First-principles data

At the r²SCAN level, KHgSb in P6_3/mmc shows a formation enthalpy of -0.5 eV/atom.
According to r²SCAN+rVV10, ZrFe4Pd in F-43m has a formation enthalpy of -0.2 eV/atom.